Calculated properties

KZnSb [P6<sub>3</sub>/mmc] by r²SCAN+rVV10 → formation energy -0.5 eV/atom
KLiS [P4/nmm] by r2SCAN → formation energy -1.4 eV/atom
Cs<sub>2</sub>LiLuBr<sub>6</sub> [Fm-3m] by r²SCAN+rVV10 → formation energy -2.1 eV/atom
ScNi2Al [Fm-3m] by r2SCAN → formation energy -0.6 eV/atom
FeBi<sub>2</sub> [Pnnm], no spin by r2SCAN → formation energy 0.5 eV/atom
Li<sub>2</sub>SnF<sub>6</sub> [P-31m] by r2SCAN → formation energy -3.0 eV/atom
antiperovskite Lu<sub>3</sub>InN by r2SCAN → formation energy -1.1 eV/atom
ThGe [Fm-3m] by r²SCAN+rVV10 → formation energy -0.9 eV/atom
cubic CaZrF<sub>6</sub> [Fm-3m] by r2SCAN → formation energy -4.1 eV/atom
NaMgAs [P4/nmm] by r2SCAN → formation energy -0.8 eV/atom
Hf<sub>2</sub>PbC MAX phase by r2SCAN → formation energy -0.7 eV/atom
BaZnAl<sub>3</sub> [I4mm] by r2SCAN → formation energy -0.3 eV/atom